First-principles data

formula; space group; theory; result
Ba4PCl5; #71; r2SCAN; "lowest zone-center optical phonon frequency (negative if imaginary) 42.41 1/cm; direction-averaged optical dielectric constant 3.443; direction-averaged n(0) 1.856"
Hg2Pd3; #12; PBEsol; average distance from the Pd site to its 12 nearest neighbors 2.853 Å